Computed values

With ωB97M-V/C-PCM//B3LYP-D4, we obtain for the aqueous oxidation of the Ge-Ge bond of Ge(OH)2F-GeH3 (a cluster model of germanium) by HO2⁻ (3 further explicit waters, etchant at 1 mol/L, multistep oxidation) (remark: this method missed its lab check; the change with temperature is unreliable; probably too high, as this functional overestimates saddles with a long O-O bond; ωB97M-V's barriers for Ge and SiGe are far above those from measured etch rates) a log10 of the Eyring rate per bond in s⁻¹ (80 °C, 1 mol/L of etchant) of 0.6.
With ωB97M-V/C-PCM//B3LYP-D4, we obtain for H3O⁺-mediated Si–Ge bond hydrolysis in SiH(GeH3)(OH)–GeH3 (SiGe cluster model) in aqueous solution (with 3 extra water molecules treated explicitly, 1 mol L⁻¹ etchant, direct pathway involving no adduct) (remark: this method missed its lab check; the change with temperature is unreliable; probably too high, as the hydronium must stay beside the bond; ωB97M-V's barriers for Ge and SiGe are far above those from measured etch rates) a log10 of the Eyring rate per bond in s⁻¹ (80 °C, 1 mol/L of etchant) of -12.9 and a log10 of the Eyring rate per bond in s⁻¹ (160 °C, 1 mol/L of etchant) of -10.1.
Calculations on the aqueous cleavage of the Si-N bond of Si(NH2)(OH)2-NH2 (a cluster model of silicon nitride) by HO2⁻ (keeping its O-O bond) (3 further explicit waters, etchant at 1 mol/L, associative path) with DLPNO-CCSD(T)/CBS//B3LYP-D4 plus ωB97M-V/SMD solvation (remark: this method missed its lab check; the change with temperature is unreliable; ωB97M-V's Si-N barriers are far below those from measured etch rates) yield a log10 of the Eyring rate per bond in s⁻¹ (80 °C, 1 mol/L of etchant) of 6.3.
Calculations on the aqueous cleavage of the Si-O bond of Si(OH)3-OC(O)CH3 (a cluster model of deposited SiO2) by HF with H3O⁺ (3 further explicit waters, etchant at 1 mol/L, its parts already together, associative path) with LC-ωPBE-D3(BJ)/SMD//B3LYP-D4 (remark: this method missed its lab check; the change with temperature is unreliable) yield a log10 of the Eyring rate per bond in s⁻¹ (80 °C, 1 mol/L of preassociated etchant) of 3.5.
With PBE0-D3(BJ)/SMD//B3LYP-D4, we obtain for H3O⁺-mediated Si–Ge bond hydrolysis in Si(OH)3–GeH3 (SiGe cluster model) in aqueous solution (3 additional explicit water molecules, 1 M etchant, associative mechanism) (remark: this method missed its lab check; the change with temperature is unreliable; probably too high, as the hydronium must stay beside the bond; ωB97M-V's barriers for Ge and SiGe are far above those from measured etch rates) a log10 of the Eyring rate per bond in s⁻¹ (80 °C, 1 mol/L of etchant) of -7.1 and a log10 of the Eyring rate per bond in s⁻¹ (160 °C, 1 mol/L of etchant) of -5.4.
Calculations on F⁻-assisted hydrolysis of the Si–N bond in the silicon nitride cluster model SiF3-N(SiH3)2 in aqueous solution (3 additional explicit water molecules, 1 M etchant, associative mechanism) with LC-ωPBE-D3(BJ)/SMD//B3LYP-D4 (remark: this method missed its lab check; the change with temperature is unreliable; another of the molecules may react from a side branch more easily; ωB97M-V's Si-N barriers are far below those from measured etch rates) yield a log10 of the Eyring rate per bond in s⁻¹ (80 °C, 1 mol/L of etchant) of 3.3.
Calculations on the aqueous oxidation of the Si-Si bond of SiH2(OH)-SiH3 (a cluster model of silicon) by H2O2 with NH3 (3 further explicit waters, etchant at 1 mol/L, its parts already together, multistep oxidation) with ωB97M-V/C-PCM//B3LYP-D4 (remark: this method missed its lab check; the change with temperature is unreliable) yield a log10 of the Eyring rate per bond in s⁻¹ (80 °C, 1 mol/L of preassociated etchant) of 3.2.
With DLPNO-CCSD(T)/CBS//B3LYP-D4 plus ωB97M-V/SMD solvation, we obtain for the aqueous cleavage of the Si-Si bond of SiH3-SiH3 (a cluster model of silicon) by HF2⁻ (2 further explicit waters, etchant at 1 mol/L, associative path) (remark: this method missed its lab check; the change with temperature is unreliable) a log10 of the Eyring rate per bond in s⁻¹ (80 °C, 1 mol/L of etchant) of -4.2.
With r2SCAN-D4/SMD//B3LYP-D4, we obtain for attack of two HF on the Si–O bond of Si(OH)3-OB(OH)2 (borosilicate glass cluster model) in water (associative reaction path, 1 M etchant as a preformed complex, 3 added explicit waters) (remark: this method missed its lab check; the change with temperature is unreliable) a log10 of the Eyring rate per bond in s⁻¹ (80 °C, 1 mol/L of preassociated etchant) of 4.2.
With DLPNO-CCSD(T)/CBS//B3LYP-D4 plus ωB97M-V/SMD solvation, we obtain for the aqueous cleavage of the Si-C bond of Si(OH)2-CH2 in the ring Si(OH)2CH2(SiH2CH2) (a cluster model of SiC or SiCO) by OH⁻ (3 additional explicit water molecules, 1 M etchant, associative mechanism) (remark: this method missed its lab check; the change with temperature is unreliable) a log10 of the Eyring rate per bond in s⁻¹ (80 °C, 1 mol/L of etchant) of 4.1.